Ir1 O6 Pd1 Sr2 [C2/m], (100) surface, top layer Sr, then O, from the bulk band edges / DFT (r2SCAN) (remark: The ionisation energy lies outside the usual range, so it may be wrong) / ionisation energy: 1.57 eV
CuC4ONH7Cl [C2/m], (110) surface, top layer O, then H, from the bulk band edges / hybrid DFT (HSE06) / ionisation energy: 6.27 eV
In1 Nb1 O6 Sr2 [P2_1/c], (001) surface, top layer 2 O, then InNb, from the bulk band edges / hybrid DFT (HSE06) / ionisation energy: 6.94 eV
tetragonal YOF [P4/nmm], (101) surface, ending in F over O, from the bulk band edges / DFT (r2SCAN) / ionisation energy: 4.88 eV
O6 Pd1 Pt2 Zn1 [Cmmm], (021) surface, top layer 2 O, then O, from the bulk band edges / hybrid DFT (HSE06) / ionisation energy: 6.78 eV
Ca2Fe7O11 [C2/m], (11-1) surface, ending in CaFeO2 over O, from the bulk band edges / DFT (r2SCAN) / ionisation energy: 3.16 eV
In4As3P [Pmm2], (001) surface, ending in In over 2 As, from the bulk band edges / r2SCAN+rVV10 / ionisation energy: 4.95 eV
NiGaCr4S8 [F-43m], (110) surface, ending in S (out of CrS2) over CrS (out of CrS2), NiGaCr2S4 and CrS2, from the bulk band edges / hybrid DFT (HSE06) / ionisation energy: 6.02 eV
C4 N4 Pt1 Zn1 [P4_2/mcm], (111) surface, top layer a half layer of Pt, then ZnCN, from the bulk band edges / DFT (r2SCAN) / ionisation energy: 7.91 eV
F6 Ir1 K2 [P-3m1], (0001) surface, top layer K, then 3 F, from the bulk band edges / DFT (r2SCAN) / ionisation energy: 5.51 eV
Ba1 Fe1 N2 [Cmce], (110) surface, top layer BaN, then N, from the bulk band edges / DFT (r2SCAN) / ionisation energy: 3.11 eV
Mg1 O4 Sc2 [Fd-3m], (100) surface, top layer a half layer of Mg, then Sc2O4, from the bulk band edges / hybrid DFT (HSE06) / ionisation energy: 6.85 eV
Bi14 Mo1 O24 [P1], (1-11) surface, top layer BiO, then Bi2O3, from the bulk band edges / hybrid DFT (HSE06) / ionisation energy: 5.86 eV
double perovskite Ba2ZnWO6, (111) surface, top layer a half layer of Zn, then BaO3, from the bulk band edges / hybrid DFT (HSE06) / ionisation energy: 5.49 eV
Cd1 Mg2 Se2 Te1 [Cmc2_1], (110) surface, top layer MgSe, then CdTe, from the bulk band edges / r2SCAN+rVV10 / ionisation energy: 6.31 eV
Ba1 Co1 La2 S5 [I4/mcm], (101) surface, top layer a half layer of S, then La, from the bulk band edges / DFT (r2SCAN) / ionisation energy: 5.53 eV
Al1 In1 S3 [Cmc2_1], (010) surface, top layer S, then S and Al, from the bulk band edges / hybrid DFT (HSE06) / ionisation energy: 7.46 eV
Ag3 Al2 In1 Se6 [I-4], (103) surface, top layer 3 Se, then In2Al, from the bulk band edges / hybrid DFT (HSE06) / ionisation energy: 6.29 eV
Li3 O4 Ta1 [Pmn2_1], (110) surface, top layer Li, then O and Li, from the bulk band edges / hybrid DFT (HSE06) / ionisation energy: 7.56 eV
K6HgSe4 [P63mc], (11-20) surface, ending in K over KSe, from the bulk band edges / r2SCAN+rVV10 / ionisation energy: 3.11 eV
Co1 Ir1 O6 Sr3 [R-3c], (01-12) surface, top layer a half layer of SrCo, then O, from the bulk band edges / hybrid DFT (HSE06) / ionisation energy: 3.04 eV
La2 O2 Te1 [I4/mmm], (101) surface, top layer La, then O, from the bulk band edges / DFT (r2SCAN) / ionisation energy: 2.87 eV
clinopyroxene SrCoGe2O6, (11-1) surface, top layer SrO, then O, from the bulk band edges / r2SCAN+U / ionisation energy: 5.29 eV
gamma-GdH3, (0001) surface, top layer 3 H, then H, from the bulk band edges / DFT (r2SCAN) / ionisation energy: 4.71 eV
beta-Y2Si2O7 [C2/m], (010) surface, ending in Y over 2 O, from the bulk band edges / DFT (r2SCAN) / ionisation energy: 5.52 eV
Al1 Ca2 Mo1 O6 [P2_1/c], (10-1) surface, top layer 2 O, then O, from the bulk band edges / hybrid DFT (HSE06) / ionisation energy: 5.12 eV
MgCd2Te3 [Cc], (010) surface, ending in MgCdTe2 over Cd2Te2, from the bulk band edges / hybrid DFT (HSE06) / ionisation energy: 5.93 eV
Cu2In2SeS3 [C2], (110) surface, ending in Cu over S, from the bulk band edges / hybrid DFT (HSE06) / ionisation energy: 5.72 eV
cotunnite-type PbBr2, (101) surface, top layer Br, then Pb, from the bulk band edges / hybrid DFT (HSE06) / ionisation energy: 7.43 eV
Mg1 O7 S2 [P-1], (01-1) surface, top layer O, then S and O, from the bulk band edges / DFT (r2SCAN) / ionisation energy: 9.65 eV
Ag1 Se3 Sr1 Y1 [Cmcm], (010) surface, top layer Sr, then 2 Se, from the bulk band edges / hybrid DFT (HSE06) / ionisation energy: 3.65 eV
O5 P1 Sb1 [C2/c], (001) surface, top layer a half layer of Sb, then O, from the bulk band edges / hybrid DFT (HSE06) / ionisation energy: 8.82 eV